Crystal & Symmetry & Method & Volume per atom [Å^3/atom] \\
\hline
Ru-Pt compound Ru$_2$Pt & R32, no. 155 & PET-OMat-S (machine-learned potential) & 14.4 \\